{"formula": "La2VWN4", "sg": "Pmmm", "case": "3 + 3 superlattice", "xc": "r2SCAN", "mean nearest-neighbour (NN) distance of vanadium for a coordination number of 4 [Å]": 1.980}
{"formula": "Sc2VPO8", "sg": "P2/c", "case": "2/2 superlattice", "xc": "HSE06", "mean nearest-neighbour (NN) distance of vanadium for a coordination number of 4 [Å]": 1.692, "mean nearest-neighbour (NN) distance of phosphorus for a coordination number of 4 [Å]": 1.534}